First-principles data

Crystal & Case & Method & Remark & log10 of the net turnover frequency in s⁻¹ at 150 °C, neglecting competing reactions & log10 of the net turnover frequency in s⁻¹ at 250 °C, neglecting competing reactions & log10 of the net turnover frequency in s⁻¹ at 350 °C, neglecting competing reactions \\
\hline
a-SiO$_{2}$ (4.1 OH/nm²) & reaction O-H* + Hf(NEtMe)4 → O-Hf(NEtMe)3* + HNEtMe (Hf(NEtMe)4 = tetrakis(ethylmethylamido)hafnium) at a full inhibitor layer of acetic acid (bound by AcOH + OH* → C2H3O2* + H2O; 3.4 per nm²), less one molecule per cell,, 1.45 nm² slab cell, gas phase at 10 Pa & transition-state theory on HSE06-D3(BJ)//r2SCAN+rVV10 & not checked against measurements; from a constrained structure, not a true saddle; one patch of a glass that a learned potential made; the separated products may be too high; the slab has a lower form; with estimated vibrations & 0.0 & -1.5 & -2.5 \\